Computed values

## CsCl-type MgPd, +3% [001] uniaxial strain
GGA-PBEsol results
lowest zone-center optical phonon frequency (negative if imaginary): 247.8 1/cm

## NaScPd6O8 [Pm-3, #200]
SevenNet-l3i5 (machine-learned potential) results
lowest zone-center optical phonon frequency (negative if imaginary): 88.36 1/cm

## molybdenum diselenide (MoSe2), sheet
GGA-PBE results
lowest zone-center optical phonon frequency (negative if imaginary): 157.6 1/cm

## CdIn2SiO6 [P-6m2, #187]
SevenNet-l3i5 (machine-learned potential) results
lowest zone-center optical phonon frequency (negative if imaginary): -207.8 1/cm

## ordered Sc0.5In0.5N [R-3m, #166], -1.2% [1-100] uniaxial strain
PET-MAD-S 1.6+D3(BJ) (machine-learned potential) results
lowest zone-center optical phonon frequency (negative if imaginary): 158.7 1/cm

## RuCoAl2 [P4mm, #99]
MACE-MPA-0 (machine-learned potential) results
lowest zone-center optical phonon frequency (negative if imaginary): 70.30 1/cm

## antiperovskite Ca3NBi
PET-OMAD-S (machine-learned potential) results
lowest zone-center optical phonon frequency (negative if imaginary): 100.3 1/cm

## AgCuIn4 [I422, #97], +1% [001] uniaxial strain
GGA-PBEsol results
lowest zone-center optical phonon frequency (negative if imaginary): 63.05 1/cm

## Ti3CrW2N6 [P-6]
MACE-MPA-0 (machine-learned potential) results
lowest zone-center optical phonon frequency (negative if imaginary): 74.42 1/cm

## Ge5C3 [P-43m, #215], +2% [001] uniaxial strain
PET-OMat-S (machine-learned potential) results
lowest zone-center optical phonon frequency (negative if imaginary): 139.3 1/cm

## Fe2Co5Pt3 [P3m1, #156]
EAM (force field) results
lowest zone-center optical phonon frequency (negative if imaginary): 33.87 1/cm

## TaSe2, sheet, +1% uniaxial strain in its plane, at right angles to a shortest lattice vector
GGA-PBE results
lowest zone-center optical phonon frequency (negative if imaginary): 130.0 1/cm

## Hf2ZrTiO8 [P-42m, #111]
PET-OMat-S (machine-learned potential) results
lowest zone-center optical phonon frequency (negative if imaginary): 92.03 1/cm

## Mg2CdZnO4 [P3m1, #156], external pressure of 1.5 GPa
DFT-LDA results
lowest zone-center optical phonon frequency (negative if imaginary): 53.89 1/cm

## TiNiSi [F-43m, #216]
DFT-LDA results
lowest zone-center optical phonon frequency (negative if imaginary): 312.3 1/cm

## ordered Sc0.5Ga0.5N [P3m1, #156]
GGA-PBEsol results
lowest zone-center optical phonon frequency (negative if imaginary): 145.9 1/cm

## MoAg [Cmmm, #65]
GGA-PBEsol results
lowest zone-center optical phonon frequency (negative if imaginary): 127.7 1/cm

## BeSc2P2S [P-6m2, #187]
PET-OMat-S (machine-learned potential) results
lowest zone-center optical phonon frequency (negative if imaginary): 47.37 1/cm

## Cs2ZrF4Br2 [P4/mmm, #123]
PET-MAD-S 1.6 (machine-learned potential) results
lowest zone-center optical phonon frequency (negative if imaginary): 36.66 1/cm

## zincblende aluminium phosphide [F-43m, #216], +1.2% [110] uniaxial strain
GGA-PBE results
lowest zone-center optical phonon frequency (negative if imaginary): 423.5 1/cm

## RuSe2 [Pa-3]
PET-OMat-S (machine-learned potential) results
lowest zone-center optical phonon frequency (negative if imaginary): 118.8 1/cm

## NbSiAs [P4/nmm, #129]
GGA-PBE results
lowest zone-center optical phonon frequency (negative if imaginary): 100.5 1/cm

## InGaNSb [Pmm2]
GGA-PBE results
lowest zone-center optical phonon frequency (negative if imaginary): 68.81 1/cm

## In4Al3GaS12 [R3, #146]
SevenNet-l3i5 (machine-learned potential) results
lowest zone-center optical phonon frequency (negative if imaginary): 54.72 1/cm

## PbSnO2 [P4/nmm, #129]
PET-OMAD-S+D3(BJ) (machine-learned potential) results
lowest zone-center optical phonon frequency (negative if imaginary): 43.93 1/cm

## ScInO3 [R32, #155]
SevenNet-0 (machine-learned potential) results
lowest zone-center optical phonon frequency (negative if imaginary): 146.6 1/cm

## Sr2CdMoS6 [I4/m]
PET-OMat-S (machine-learned potential) results
lowest zone-center optical phonon frequency (negative if imaginary): -111.9 1/cm

## RbYOSe [Pmm2]
GGA-PBEsol results
lowest zone-center optical phonon frequency (negative if imaginary): 40.13 1/cm

## 2H-MoTe2 [P63/mmc]
DFT-LDA results
lowest zone-center optical phonon frequency (negative if imaginary): 26.10 1/cm

## tellurium (Te) [P3_121, #152]
GGA-PBEsol results
lowest zone-center optical phonon frequency (negative if imaginary): 80.23 1/cm

## δ-tungsten mononitride
CHGNet 0.3.0 (machine-learned potential) results
lowest zone-center optical phonon frequency (negative if imaginary): 227.7 1/cm

## lithium indium oxide (LiInO2) [P6_3/mmc, #194]
MACE-MPA-0 (machine-learned potential) results
lowest zone-center optical phonon frequency (negative if imaginary): -147.1 1/cm